Computed values

- OH-functionalized amorphous SiO2 (4.1 groups/nm²), reaction O-H* + SiH3Cl → O-SiH3* + HCl (first ligand exchange), A_cell = 1.45 nm²: r2SCAN+rVV10 (remark: one patch of a glass that a learned potential made) saddle-point distance R(H···Cl) of the bond formed in the reaction 2.30 Å, saddle-point distance R(Si···O) of the bond formed in the reaction 1.99 Å, saddle-point distance R(O···H) of the bond broken in the reaction 0.97 Å, saddle-point distance R(Si···Cl) of the bond broken in the reaction 2.36 Å